Computed values

formula, case, functional, remark, result
"1T-HfSe2 monolayer, free-standing, with adjacent upper-face and lower-face Se vacancies at minimum separation and one Mg atom", at its landing site, r²SCAN+rVV10, this method missed its lab check, absolute out-of-plane displacement from the sheet mid-plane 1.92 Å
"1T-PtSe2 monolayer, free-standing, with adjacent upper-face and lower-face Se vacancies at minimum separation and one Nb atom", at the transition state for crossing the sheet, r²SCAN+rVV10, -, absolute out-of-plane displacement from the sheet mid-plane 0.07 Å; net Bader charge of Nb 1.53 e; Hirshfeld spin moment of Nb 0.55 Bohr magnetons; net magnetic moment (spin) 1 Bohr magnetons; minimum Nb–Pt distance 2.38 Å; minimum Nb–Se distance 2.64 Å
one Cd adatom on unsupported graphene with a divacancy whose 4 edge carbons are replaced in alternation by N and O, at the transition state for crossing the sheet, r²SCAN+rVV10, -, absolute out-of-plane displacement from the sheet mid-plane 0.01 Å; net Bader charge of Cd 1.25 e; Hirshfeld spin moment of Cd 0.00 Bohr magnetons; net magnetic moment (spin) 0.0 Bohr magnetons; minimum Cd–N distance 2.00 Å; minimum Cd–O distance 2.18 Å
lone P atom on free-standing monolayer h-BN with a four-atom defect hole consisting of one N site and its three neighbouring sites, placed at its deepest site, r²SCAN+rVV10, bonds of the sheet break open, distance from the centre plane of the sheet 0.01 Å; net Bader charge of phosphorus 1.97 e; PAW-sphere magnetic moment of P 0.02 Bohr magnetons; minimum guest-to-sheet phosphorus–nitrogen distance r_min 1.62 Å; maximum atomic displacement Δr_max within the membrane 0.51 Å; net spin moment 1 Bohr magnetons
"one Ga atom on a free-standing 1H-WSe2 monolayer with an Se tetravacancy, two adjacent sites vacant in both the top and bottom faces", at its landing site, r²SCAN+rVV10, this method missed its lab check, absolute out-of-plane displacement from the sheet mid-plane 2.66 Å